Computed values

With MACE-MPA-0 (machine-learned potential), we obtain for SrAlGaSe4 (Ama2, orthorhombic) (remark: without LO-TO splitting) a highest optical phonon frequency at Γ of 365 cm-1.
Calculations on HfAu (P4/nmm, tetragonal) with PET-OMat-S (machine-learned potential) (remark: without LO-TO splitting) yield a highest optical phonon frequency at Γ of 156 cm-1.
With LDA, we obtain for Cs2CaCl4 (I4/mmm, tetragonal) a calculated bandgap of 4.74 eV.
With M06-SX, we obtain for BaSi2 (P6/mmm, hexagonal) (-3% (11-20) biaxial strain) (remark: doubtful) a strain energy Es of 13.24 meV/atom.